First-principles data

ordered Ge1.5Si1.5N4 (R3), neutral vacant nitrogen site (next to 3 Si), 28 atoms/cell; DFT (PBE); mean outward shift of the defect site's first shell of neighbours 0.014 Å; largest shift of a host atom 0.122 Å
Zr2Au(100) (I4/mmm), slab thickness = 6.6 Å; rev-vdW-DF2; work function 3.79 eV
CaSO3 (Pnma); r2SCAN meta-GGA (remark: doubtful: it includes the strain energy of another functional's geometry); formation energy -2.32 eV/atom; vs lab value: CaSO3 (phase not stated): formation enthalpy = -1156 kJ/mol (298 K)
Fe2Co5(100) (C2/m), slab thickness = 8.1 Å; DFT (PBEsol); mean distance to the nearest neighbour 2.372 Å; distance between the film's outermost nuclei 7.314 Å; shortest distance between two atoms 2.331 Å